With HSE06 + spin-orbit coupling, we obtain for InₓGa₁₋ₓAs (x = 0.5)/In₀.₈₁₂₅Al₀.₀₆₂₅Ga₀.₁₂₅As grown on InP(001) a CBO (In₀.₈₁₂₅Al₀.₀₆₂₅Ga₀.₁₂₅As − In₀.₅Ga₀.₅As) of -0.0788 eV, a VBO (In₀.₅Ga₀.₅As − In₀.₈₁₂₅Al₀.₀₆₂₅Ga₀.₁₂₅As) of -0.0512 eV, a theoretical band gap Eg of In₀.₅Ga₀.₅As of 0.652 eV and a theoretical band gap Eg of In₀.₈₁₂₅Al₀.₀₆₂₅Ga₀.₁₂₅As of 0.522 eV.
With r²SCAN+rVV10, we obtain for face-centered cubic Pd (111) on a chalcopyrite CuAlTe₂ (110) substrate a minimum distance across the interface d_min of 2.34 Å and an interface dipole (ID) of 0.762 eV.
Calculations on cubic SrF₂ (111) on a trigonal CaMg₂N₂ (0001) substrate with r²SCAN+rVV10 yield a work of separation per unit area of 0.369 J m⁻², a minimum distance across the interface d_min of 2.26 Å and an interface dipole (ID) of -0.937 eV.
With r²SCAN+rVV10, we obtain for R-3m KLaO2(10-14) on F-43m GaP(110) a work of separation per unit area of 0.646 J m⁻², a minimum distance across the interface d_min of 1.85 Å and an interface dipole (ID) of -1.95 eV.
With vdW-DF-cx, we obtain for trigonal Nb₂MgN₂ (#164) a crystallographic density Dx of 6.55 g cm⁻³, an energy relative to the most stable decomposition products of 252 meV per atom and an electronic density of states at the Fermi level N(EF) of 0.67 per eV per atom.
With r²SCAN with HSE06 band edges, we obtain for Sr on SiGe(110) a ΦBn of 0.674 eV and a ΦBp of 0.360 eV.
With r²SCAN+rVV10 with HSE06 band edges, we obtain for the monoclinic La₂Si₂O₇ (001)/rhombohedral CrCl₃ (0001) heterojunction a VBO (La₂Si₂O₇ − CrCl₃) of 1.58 eV and a CBO (La₂Si₂O₇ − CrCl₃) of 4.62 eV.
Calculations on In0.75Ga0.25As/In0.5Al0.5As0.0625P0.9375 on InP(001) with HSE06 + spin-orbit coupling yield a CBO (In₀.₅Al₀.₅As₀.₀₆₂₅P₀.₉₃₇₅ − In₀.₇₅Ga₀.₂₅As) of 0.770 eV, a VBO (In₀.₇₅Ga₀.₂₅As − In₀.₅Al₀.₅As₀.₀₆₂₅P₀.₉₃₇₅) of 0.578 eV, a theoretical band gap Eg of In₀.₇₅Ga₀.₂₅As of 0.448 eV and a theoretical band gap Eg of In₀.₅Al₀.₅As₀.₀₆₂₅P₀.₉₃₇₅ of 1.80 eV.